DFT results

crystal  case  theory  remark  isotropic hyperfine parameter a(⁶⁹Ga) [MHz]  dipolar hyperfine coupling T(⁶⁹Ga) (A∥ = A_iso + 2T) [MHz]
alpha-GaN  interstitial tungsten (W_i), charge +2, spin 1, about Cs symmetry, nucleus: Ga with 4 N at 1.90 to 2.00 Å, 2.84 Å from the atom with the most spin, mean of 2 alike  r2SCAN on HSE06 geometries  the isotropic part lacks core polarization; in a test radical the isotropic part was over 25% off the all-electron value  35.8  2.20